{"compound": "Ba2TaSbO6", "space_group": "R3, no. 146", "method": "r2SCAN", "V/N [Å³ per atom]": 16.1}